BaMg(SeO4)2 in R-3, holes by HSE06+SOC (remark: The holes are so heavy that they may hop rather than move in bands, which the calculation assumes) → Seebeck coefficient (1e+18 cm⁻³ doping, 900 K) 886 uV/K, Seebeck coefficient (1e+19 cm⁻³ doping, 900 K) 688 uV/K, Seebeck coefficient (1e+20 cm⁻³ doping, 900 K) 490 uV/K, Seebeck coefficient (1e+21 cm⁻³ doping, 900 K) 293 uV/K
high cristobalite (SiO2), holes by HSE06+SOC → Seebeck coefficient (1e+18 cm⁻³ doping, 900 K) 843 uV/K, Seebeck coefficient (1e+19 cm⁻³ doping, 900 K) 645 uV/K, Seebeck coefficient (1e+20 cm⁻³ doping, 900 K) 447 uV/K, Seebeck coefficient (1e+21 cm⁻³ doping, 900 K) 248 uV/K